Calculated properties

Formula	Space group	Theory	Result
RuAu5	C2/m	PET-OMat-S (machine-learned potential)	formation energy per atom 0.20 eV atom⁻¹
LuZrNO2	Imma	r2SCAN meta-GGA	m_h* (harmonic average over directions) 0.403 m₀; median photon energy of the optical transitions 6.596 eV